When the surface reaction CH₃O_ads → HCHO_ads + H_ads on RhAl(110), Al/Rh termination is calculated with harmonic transition-state theory on RPBE//rev-vdW-DF2, the log₁₀ of the forward rate constant kf (s⁻¹) at 200 °C is 2.2, the log₁₀ of the forward rate constant kf (s⁻¹) at 300 °C is 4.0, the log₁₀ of the forward rate constant kf (s⁻¹) at 400 °C is 5.3 and the log10 of the backward rate constant in site⁻¹ s⁻¹ at 300 °C and unit coverages is 7.7.

When the reaction NiCl* → Ni* + Cl* on Al/Ni-terminated NiAl(110) precovered with 7.5 Al(CH3) per nm² (simulation cell of 0.94 nm² in the surface plane) is calculated with harmonic transition-state theory on optB88-vdW//rev-vdW-DF2 (remark: the same calculation in rev-vdW-DF2 missed its lab check on clean surfaces' barriers; the layer rearranges into a higher form than its reference, and a lower one may exist; an adsorbed state may be short-lived; the barrier may be too high, as the path starts above the reactants' lowest state; may be too fast, as any rise to the separated fragments isn't counted; a reactant or product has no intact minimum), the log₁₀ of the forward rate constant kf (s⁻¹) at 200 °C is 5.2, the log₁₀ of the forward rate constant kf (s⁻¹) at 300 °C is 6.5 and the log₁₀ of the forward rate constant kf (s⁻¹) at 400 °C is 7.4.

When the reaction AlH(CH3)2Cl* + RuCl3* → Ru(CH3)Cl3* + AlH(CH3)Cl* on Al-terminated RuAl(100) is calculated with harmonic transition-state theory on optB88-vdW//rev-vdW-DF2 (remark: the same calculation in rev-vdW-DF2 missed its lab check on barriers; a bond is so stretched that an adsorbate may be little more than its pieces; the barrier may be too low, as DFT didn't follow the whole path; a lower minimum lies just before the saddle), the lg(kf/s⁻¹) at 200 °C, site-normalised, unit coverages is 6.6, the lg(kf/s⁻¹) at 300 °C, site-normalised, unit coverages is 7.5 and the lg(kf/s⁻¹) at 400 °C, site-normalised, unit coverages is 8.2.

We ran harmonic transition-state theory on optB88-vdW//rev-vdW-DF2 on CH₂N* dissociation to HCN* + H* at the (0001) surface of ruthenium (remark: the same calculation in rev-vdW-DF2 missed its lab check on barriers) and found that its log₁₀ of the forward rate constant kf (s⁻¹) at 200 °C is 3.7, its log₁₀ of the forward rate constant kf (s⁻¹) at 300 °C is 5.4, its log₁₀ of the forward rate constant kf (s⁻¹) at 400 °C is 6.6 and its log10 of the backward rate constant in site⁻¹ s⁻¹ at 300 °C and unit coverages is 5.9.

When the reaction Mo((CH3)3CN)2(N(CH3)2)(NH)* → Mo((CH3)3CN)2(NH)* + N(CH3)2* on Mo/N-terminated β-Mo2N(001) is calculated with harmonic transition-state theory on r²SCAN+rVV10//rev-vdW-DF2 (remark: the same calculation in rev-vdW-DF2 missed its lab check on barriers; the program warned about an electronic state), the log₁₀ of the forward rate constant kf (s⁻¹) at 200 °C is 4.5, the log₁₀ of the forward rate constant kf (s⁻¹) at 300 °C is 6.0, the log₁₀ of the forward rate constant kf (s⁻¹) at 400 °C is 7.1 and the log10 of the backward rate constant in site⁻¹ s⁻¹ at 300 °C and unit coverages is 8.0.

When Zn(C₂H₅)(a) + MoO₂Br₂(a) → Zn(C₂H₅)Br(a) + MoO₂Br(a) on a Mo(110) surface is calculated with harmonic transition-state theory on optB88-vdW//rev-vdW-DF2 (remark: the same calculation in rev-vdW-DF2 missed its lab check on barriers; only an estimate, as no saddle converged; a reactant or product has no intact minimum), the lg(kf/s⁻¹) at 200 °C, site-normalised, unit coverages is -0.6, the lg(kf/s⁻¹) at 300 °C, site-normalised, unit coverages is 1.6 and the lg(kf/s⁻¹) at 400 °C, site-normalised, unit coverages is 3.1.

When the reaction HCN* → CH* + N* on Si-terminated ZrSi2(021) (axes c < a < b) is calculated with harmonic transition-state theory on optB88-vdW//rev-vdW-DF2 (remark: the same calculation in rev-vdW-DF2 missed its lab check on barriers), the log₁₀ of the forward rate constant kf (s⁻¹) at 200 °C is 1.1, the log₁₀ of the forward rate constant kf (s⁻¹) at 300 °C is 3.3, the log₁₀ of the forward rate constant kf (s⁻¹) at 400 °C is 4.8, the log10 of the backward rate constant in site⁻¹ s⁻¹ at 300 °C and unit coverages is -6.9 and the log10 of the reactive sticking coefficient at 300 °C is 0.0.

When the splitting of surface-bound C₂H₂ into surface-bound CHC and H on the Ni/Si-terminated (111) face of NiSi already carrying 13.0 adsorbed silicon atoms per square nanometer (simulation cell of 1.16 nm² in the surface plane) is calculated with harmonic transition-state theory on rev-vdW-DF2 (remark: this method missed its lab check on clean surfaces' barriers), the log₁₀ of the forward rate constant kf (s⁻¹) at 200 °C is -2.7, the log₁₀ of the forward rate constant kf (s⁻¹) at 300 °C is 0.1, the log₁₀ of the forward rate constant kf (s⁻¹) at 400 °C is 2.1, the log10 of the backward rate constant in site⁻¹ s⁻¹ at 300 °C and unit coverages is 3.9 and the log10 of the reactive sticking coefficient at 300 °C is 0.0.

We ran harmonic transition-state theory on RPBE//rev-vdW-DF2 on the reaction SiHOC(CF3)(CHC(CF3)(O))* → hfac* + SiH* on Rh(111) (hfac: hexafluoroacetylacetonate) and found that its log₁₀ of the forward rate constant kf (s⁻¹) at 200 °C is 6.9, its log₁₀ of the forward rate constant kf (s⁻¹) at 300 °C is 8.0, its log₁₀ of the forward rate constant kf (s⁻¹) at 400 °C is 8.7 and its log10 of the backward rate constant in site⁻¹ s⁻¹ at 300 °C and unit coverages is 9.4.

When the reaction Al(CH3)ClI* → AlClI* + CH3* on Al-terminated Al3Ti(110) is calculated with harmonic transition-state theory on rev-vdW-DF2 (remark: this method missed its lab check on barriers), the log₁₀ of the forward rate constant kf (s⁻¹) at 200 °C is 8.7, the log₁₀ of the forward rate constant kf (s⁻¹) at 300 °C is 9.3, the log₁₀ of the forward rate constant kf (s⁻¹) at 400 °C is 9.7, the log10 of the backward rate constant in site⁻¹ s⁻¹ at 300 °C and unit coverages is 11.3 and the log10 of the reactive sticking coefficient at 300 °C is 0.0.

When the reaction star-C4* → CCC* + C* on Ir(211) (star-C4: three bare carbon atoms around a fourth) is calculated with harmonic transition-state theory on r²SCAN+rVV10//rev-vdW-DF2 (remark: the same calculation in rev-vdW-DF2 missed its lab check on barriers; the surface itself rearranges), the log₁₀ of the forward rate constant kf (s⁻¹) at 200 °C is 7.0, the log₁₀ of the forward rate constant kf (s⁻¹) at 300 °C is 8.2 and the log₁₀ of the forward rate constant kf (s⁻¹) at 400 °C is 9.1.

When the reaction AlH(acac)* → Al(acac)* + H* on Al-terminated θ-CuAl2(001) (acac: acetylacetonate) is calculated with harmonic transition-state theory on optB88-vdW//rev-vdW-DF2 (remark: the same calculation in rev-vdW-DF2 missed its lab check on barriers; the surface itself rearranges), the log₁₀ of the forward rate constant kf (s⁻¹) at 200 °C is 1.8, the log₁₀ of the forward rate constant kf (s⁻¹) at 300 °C is 3.8, the log₁₀ of the forward rate constant kf (s⁻¹) at 400 °C is 5.2 and the log10 of the backward rate constant in site⁻¹ s⁻¹ at 300 °C and unit coverages is 9.1.

When bond scission in Si₃H₈* giving SiH₃SiH₂SiH₂* + H* on Si-terminated tetragonal MoSi₂(112) after adsorption of an additional 16.9 Si atoms nm⁻² (simulation cell of 1.24 nm² in the surface plane) is calculated with harmonic transition-state theory on RPBE//rev-vdW-DF2 (remark: the surface itself rearranges; the layer rearranges into a lower form than its reference; the layer has a lower arrangement that the search missed; counts from the reactant's rearranged layer; the reactant is unbound in this method, so this means little), the log₁₀ of the forward rate constant kf (s⁻¹) at 200 °C is 5.2, the log₁₀ of the forward rate constant kf (s⁻¹) at 300 °C is 6.3 and the log₁₀ of the forward rate constant kf (s⁻¹) at 400 °C is 7.1.

We ran harmonic transition-state theory on rev-vdW-DF2 on the fragmentation of adsorbed CHCHCC into C₂H₂ and C2 adspecies on Si-terminated CoSi₂(111) (remark: this method missed its lab check on barriers) and found that its log₁₀ of the forward rate constant kf (s⁻¹) at 200 °C is 2.5, its log₁₀ of the forward rate constant kf (s⁻¹) at 300 °C is 4.3, its log₁₀ of the forward rate constant kf (s⁻¹) at 400 °C is 5.6 and its log10 of the backward rate constant in site⁻¹ s⁻¹ at 300 °C and unit coverages is 5.2.

When formation of Ni(CH₂CHCH₂)* and CH₃CHCH₂* from Ni(CH₂CHCH₂)₂* and H* on Ni-terminated δ-Ni₂Si(100), axes chosen so that b < a < c is calculated with harmonic transition-state theory on optB88-vdW//rev-vdW-DF2 (remark: the same calculation in rev-vdW-DF2 missed its lab check on barriers; the barrier may be far too high, as the path may not begin at the reactant's lowest pose), the lg(kf/s⁻¹) at 200 °C, site-normalised, unit coverages is 6.8, the lg(kf/s⁻¹) at 300 °C, site-normalised, unit coverages is 7.9, the lg(kf/s⁻¹) at 400 °C, site-normalised, unit coverages is 8.6 and the log10 of the backward rate constant in site⁻¹ s⁻¹ at 300 °C and unit coverages is 0.8.

When the reaction SiH3SiH2SiH2* → SiH3SiH2* + SiH2* on Si-terminated IrSi(011) (axes b < a < c) is calculated with harmonic transition-state theory on RPBE//rev-vdW-DF2 (remark: an adsorbate has partly split; a lower path, on which other bonds change too, may exist), the log₁₀ of the forward rate constant kf (s⁻¹) at 200 °C is 6.1, the log₁₀ of the forward rate constant kf (s⁻¹) at 300 °C is 7.4, the log₁₀ of the forward rate constant kf (s⁻¹) at 400 °C is 8.4 and the log10 of the backward rate constant in site⁻¹ s⁻¹ at 300 °C and unit coverages is -1.2.